zero-bias MIM junction of FE Hf₀.₅Zr₀.₅O₂(001) (Pca2_1) with W(110) on both sides, 8 cation planes thick, ordered alloy, bcc W strained to fit the film, abrupt single-domain model, polarization counted from cubic fluorite, with W in place of all the outermost cations and 1 O added for each outermost cation at its top interface, polarized away from the top interface
functional: LDA on r2SCAN+rVV10 geometries
remark: not checked against measurements; the film became distorted at an interface
out-of-plane electric field in the film (negative when opposite to the polarization): -1.6 MV/cm